Computed values

## Mg6Zn2Ga (Immm)
DFT-r2SCAN results
remark: metallic, and in good metals electrons carry most of the heat
bulk-to-shear modulus ratio: 2.44
longitudinal wave velocity: 4.83 km s⁻¹
transverse speed of sound: 2.49 km s⁻¹
Debye-averaged speed of sound: 2.79 km s⁻¹
Debye temperature: 306 K
glass limit of κ_lat: 0.74 W/(m·K)

## YSc4Ir5 (P4/mmm)
DFT-r2SCAN results
remark: metallic, and in good metals electrons carry most of the heat
bulk-to-shear modulus ratio: 2.49
longitudinal wave velocity: 4.70 km s⁻¹
transverse speed of sound: 2.41 km s⁻¹
Debye-averaged speed of sound: 2.70 km s⁻¹
Debye temperature: 311 K
glass limit of κ_lat: 0.79 W/(m·K)

## RhPtGa3 (Immm, no. 71)
DFT-r2SCAN results
elastic stiffness constant C11: 188 GPa
elastic stiffness constant C12: 145 GPa
elastic stiffness constant C13: 128 GPa
elastic stiffness constant C22: 198 GPa
elastic stiffness constant C23: 120 GPa
elastic stiffness constant C33: 223 GPa

## TiFeGa2 (P4/mmm, no. 123)
DFT-r2SCAN results
Ti 3d PDOS per atom integrated over occupied states: 3.0
mean energy of the filled titanium 3d states measured from the Fermi level: -1.63 eV
Fe 3d PDOS per atom integrated over occupied states: 6.7
mean energy of the filled iron 3d states measured from the Fermi level: -2.43 eV
Ga 4s PDOS per atom integrated over occupied states: 1.1
mean energy of the filled gallium 4s states measured from the Fermi level: -6.88 eV

## CdSb2F8 (C2/m, no. 12)
r2SCAN+rVV10 results
calculated spin-orbit-corrected direct band-gap energy: 4.55 eV

## NaCa2BiCl8 (P2/m, no. 10)
r2SCAN+rVV10 results
absolute value of eQV_zz/h at the calcium nucleus: 0.832 MHz
highest Ca NQR frequency: 0.177 MHz
principal EFG component Vzz at the Bi site: 14.2 ×10²¹ V/m²
EFG asymmetry parameter η at the Bi site: 0.15
absolute value of eQV_zz/h at the bismuth nucleus: 145 MHz
highest Bi NQR frequency: 24.1 MHz

## Re2P (Pnma)
DFT-r2SCAN results
Re 5d PDOS per atom integrated over occupied states: 5.9
mean energy of the filled rhenium 5d states measured from the Fermi level: -3.39 eV
P 3p PDOS per atom integrated over occupied states: 3.4
mean energy of the filled phosphorus 3p states measured from the Fermi level: -5.80 eV

## Ti4GeSbN2 (P-6m2, no. 187), antimony-121 Mössbauer spectra
DFT-r2SCAN results
Sb isomer shift δ (vs. InSb): 0.19 mm/s
Sb Mössbauer quadrupole coupling constant e²qQ: 9.36 mm/s
principal EFG component Vzz at the Sb site: -21.3 ×10²¹ V/m²
EFG asymmetry parameter η at the Sb site: 0.00

## RbBa4P3O (I4/mcm, no. 140)
r2SCAN+rVV10 results
O 2p PDOS per atom integrated over occupied states: 5.2
oxygen 2p band centre (filled states only, valence band top at zero): -2.95 eV

## Rb3Sr2RhO6 (C2/m)
DFT-r2SCAN results
E_hull: 31 meV per atom
energy of cohesion: 4.14 eV/atom
crystallographic density Dx: 5.11 g/cc

## Sr10N5BrCl4 (R-3m, no. 166)
DFT-r2SCAN results
V/N: 23.3 A^3/atom

## KTmSiS4 (P2_1, no. 4)
DFT-r2SCAN results
E_form: -1.64 eV/atom